{"formula": "non-crystalline InGaZnO₄ formed by cooling at 270 kelvin per picosecond", "case": "O atom (neighbours Ga at 1.81 Å (which has 4 O), Ga at 1.82 Å (4 O), Zn at 2.00 Å (4 O); 2.37 Å from the defect) at an O vacancy (charge +2; the missing O was bonded to 1 In, 1 Ga and 1 Zn; nearest metals Zn at 2.0 Å, In at 2.3 Å, Ga at 2.5 Å, Zn at 3.1 Å and In at 3.3 Å)", "xc": "LAK ΔSCF on r2SCAN geometries", "remark": "not checked against measurements; a learned potential made the glass; without the cell's charged background, about 0.2 eV higher per unit of positive charge", "core-electron binding energy shift ΔCEBE of O 1s from the O mean in the defect-free film [eV]": 1.04}
{"formula": "α-cristobalite SiO₂(101) surface with 4.9 single silanol groups per nm²", "case": "O atom (in a molecule with no bond to the surface; bonded to H and C; accepting 2 H bonds from O, donating an H bond to O) of intact adsorbed iPrOH, surface concentration Γ = 0.61 nm⁻²", "xc": "r2SCAN ΔSCF on r2SCAN+rVV10 geometries", "remark": "not checked against measurements", "core-level O 1s binding-energy shift (relative to O bonded to H and C in gaseous iPrOH) [eV]": 0.13, "initial-state part of the O 1s shift (relative to O bonded to H and C in gaseous iPrOH) [eV]": 1.36, "final-state (screening) part of the O 1s shift (relative to O bonded to H and C in gaseous iPrOH) [eV]": -1.23}